| Compound | Symmetry | System | Method | Remark | μ_Na in the PAW sphere at defect charge state q = -1 [μ_B] |
|---|---|---|---|---|---|
| indium aluminum phosphide InAl₃P₄ | P-43m, cubic | sodium atom occupying an indium lattice site, an ordered alloy | DFT (r2SCAN) | the spin is unsure | 0.01 |